Computed values

RhCl2 adsorbed on Si-terminated MnP-type RhSi(011) (axes b < a < c) by rev-vdW-DF2 (remark: some starts fell apart, so it may be short-lived) → smallest bond length between Rh of the adsorbate and Si of the surface 2.22 Å, shortest Rh(adsorbate)–Rh(surface) bond length 2.65 Å, smallest bond length between Cl of the adsorbate and Rh of the surface 2.60 Å, length of the longest Rh-Cl bond within the adsorbed species 2.37 Å